Task: estimate the ωB97M-V//ωB97X-D3(BJ) result for the gas-phase bond fission of SOF yielding SO + F (remark: not checked against measurements).
Answer: ΔE_diss(0 K) 3.71 eV

Task: estimate the transition-state theory on r2SCAN+rVV10 result for the reaction butanal → butanal* (bound by its C and its O) on amorphous WO3 with 4.1 OH/nm² (model of the native oxide on W) (lateral cell area 1.46 nm², under 10 Pa of gas) (remark: this method missed its lab check on sticking probabilities; a higher saddle may lie on the way; an unconfirmed saddle; from a constrained structure, not a true saddle; one patch of a glass that a learned potential made; the product can fall back, so it assumes a further step that takes 1 s; with estimated vibrations).
Answer: log10(r_net / s⁻¹) per site at 150 °C, competing reactions neglected -8.6, log10(r_net / s⁻¹) per site at 250 °C, competing reactions neglected -9.8, log10(r_net / s⁻¹) per site at 350 °C, competing reactions neglected -10.6 and log10(r_net / s⁻¹) per site at 450 °C, competing reactions neglected -11.1